{"compound": "K2Li2IrO4", "space_group": "C2/m, monoclinic", "method": "r2SCAN shifted to the HSE06 gap", "onset of direct absorption at 10 per μm [eV]": 1.57, "direct absorption at 589 nm [per μm]": 22, "efficiency of an ideal solar cell 0.5 μm thick by direct absorption [%]": 25.0}
{"compound": "K4Pa3NpO12", "space_group": "Im-3m, cubic", "method": "r2SCAN shifted to the HSE06 gap", "onset of direct absorption at 10 per μm [eV]": 5.14, "direct absorption at 589 nm [per μm]": 0.00, "efficiency of an ideal solar cell 0.5 μm thick by direct absorption [%]": 0.1}
{"compound": "Rb2SrMnBr6", "space_group": "Fm-3m, cubic", "method": "r2SCAN+U+rVV10 shifted to the HSE06 gap", "onset of direct absorption at 10 per μm [eV]": 5.66, "direct absorption at 589 nm [per μm]": 0.00, "efficiency of an ideal solar cell 0.5 μm thick by direct absorption [%]": 0.0}
{"compound": "RbY3F10", "space_group": "Fm-3m, cubic", "method": "r2SCAN shifted to the HSE06 gap", "onset of direct absorption at 10 per μm [eV]": 9.78, "direct absorption at 589 nm [per μm]": 0.00, "efficiency of an ideal solar cell 0.5 μm thick by direct absorption [%]": 0.0}
{"compound": "LiCaCoH6", "space_group": "F-43m, cubic", "method": "r2SCAN shifted to the HSE06 gap", "onset of direct absorption at 10 per μm [eV]": 6.32, "direct absorption at 589 nm [per μm]": 0.00, "efficiency of an ideal solar cell 0.5 μm thick by direct absorption [%]": 0.0}
{"compound": "Sr2BiScO6", "space_group": "Fm-3m", "method": "r2SCAN shifted to the HSE06 gap", "onset of direct absorption at 10 per μm [eV]": 4.87, "direct absorption at 589 nm [per μm]": 0.00, "efficiency of an ideal solar cell 0.5 μm thick by direct absorption [%]": 0.0}
{"compound": "Cs2NaCeBr6", "space_group": "Fm-3m, cubic", "method": "r2SCAN+U shifted to the HSE06 gap", "onset of direct absorption at 10 per μm [eV]": 7.23, "direct absorption at 589 nm [per μm]": 0.00, "efficiency of an ideal solar cell 0.5 μm thick by direct absorption [%]": 0.0}
{"compound": "cubic BaF2", "method": "r2SCAN shifted to the HSE06 gap", "onset of direct absorption at 10 per μm [eV]": 9.39, "direct absorption at 589 nm [per μm]": 0.00, "efficiency of an ideal solar cell 0.5 μm thick by direct absorption [%]": 0.0}
{"compound": "C-type Pm2O3", "method": "r2SCAN shifted to the HSE06 gap", "onset of direct absorption at 10 per μm [eV]": 5.85, "direct absorption at 589 nm [per μm]": 0.00, "efficiency of an ideal solar cell 0.5 μm thick by direct absorption [%]": 0.0}
{"compound": "K2AgRhF6", "space_group": "Fm-3m, cubic", "method": "r2SCAN shifted to the HSE06 gap", "onset of direct absorption at 10 per μm [eV]": 4.53, "direct absorption at 589 nm [per μm]": 0.00, "efficiency of an ideal solar cell 0.5 μm thick by direct absorption [%]": 0.0}
{"compound": "Zr2At3Br3", "space_group": "P-62m, hexagonal", "method": "r2SCAN+rVV10 shifted to the HSE06 gap", "onset of direct absorption at 10 per μm [eV]": 1.36, "efficiency of an ideal solar cell 0.5 μm thick by direct absorption [%]": 18.2}
{"compound": "elpasolite (NH4)2NaCrF6", "method": "r2SCAN+U shifted to the HSE06 gap", "onset of direct absorption at 10 per μm [eV]": 8.67, "direct absorption at 589 nm [per μm]": 0.00, "efficiency of an ideal solar cell 0.5 μm thick by direct absorption [%]": 0.0}